According to r2SCAN meta-GGA, RuSi in Pm-3m (in shear on (123) along [-1-11], other stresses relaxed) has a relative volume change at 1.4% shear strain of 0.0 %, a relative volume change at 3.5% shear strain of 0.1 %, a relative volume change at 7% shear strain of 0.4 %, a relative volume change at 10.5% shear strain of 0.9 % and a relative volume change at 14% shear strain of 1.4 %.